When chromium beryllium silicide (Cr₂Be₃Si) (space group P6₃/mmc) is calculated with DFT-r2SCAN, the calculated band gap is 0.00 eV. We ran DFT-PBE on calcium platinum gold germanide (CaPt₂AuGe) (space group P4/nmm) and found that its formation energy is -0.65 eV/atom. We ran DFT-HSE06 on potassium cobalt oxide (K₂CoO₃) (space group Cmcm) and found that its magnetic moment is 0.00 μB/atom. When Li3(CN2)(N3) (space group Cm) is calculated with DFT-r2SCAN, the magnetic moment is 0.00 μB/atom. We ran r²SCAN+rVV10 on Tc₃VO₈Cl₄ (space group Pm) and found that its volume is 19.9 Å³/atom. When β-zinc diphosphide (space group P2₁/c) is calculated with DFT-r2SCAN, the formation energy is -0.33 eV/atom. Experimentally, ZnP2 (phase not stated) has a formation enthalpy of -101.7 kJ/mol (298 K, relative to white phosphorus). When Li₂RuO₃ (lithium ruthenate) (space group C2/m) is calculated with DFT-r2SCAN (remark: the magnetic order is undecided), the magnetic moment is 0.00 μB/atom. We ran r²SCAN+rVV10 on TaNbMoSe6 (space group P1) (remark: the magnetic order is undecided) and found that its magnetic moment is 0.06 μB/atom.